DFT results

Within GFN1-xTB (tight binding), monoclinic NbS6W2 (Cm, no. 8) is found to have an atomic volume of 16.6 Å³ per atom.
Within PET-OMat-S (machine-learned potential), rhombohedral Cd7SSe5Te (R3m, no. 160) is found to have a ΔEf of -0.45 eV/atom.
tetragonal CoFe13Ir2 (P4/mmm, no. 123) was studied in DFT-HSE06, where its ΔEf equals -0.20 eV/atom.
Within DFT (LDA), cubic AlCoRuZr (F-43m, no. 216) (lattice fixed to that of ZrRuCoGa) is found to have a density of states within about 0.2 eV of the Fermi energy of 0.166 states/eV per atom, an average vF of 3.611 10⁵ m/s and a largest single-site spin moment (m_max) of 0.000 μB.
hexagonal Ni7Pt2 (P-62m, no. 189) was studied in DFT-r2SCAN (remark: doubtful: the result may have an error that comes from the set-up or the analysis; without LO-TO splitting), where its highest-frequency Γ mode without LO–TO splitting equals 263 cm⁻¹.
Within DFT-HSE06, CsAuO (I4/mmm) is found to have a bulk modulus B of 24 GPa.
tetragonal Al3Ca2MgPd4 (P-4m2, no. 115) was studied in TPSS, where its density of states within about 0.2 eV of the Fermi energy equals 0.453 states/eV per atom.
monoclinic Li4Nb4O7S (Cm, no. 8) ((001) in-plane biaxial strain of +0.75%) was studied in DFT-r2SCAN, where its calculated energy band gap equals 1.59 eV.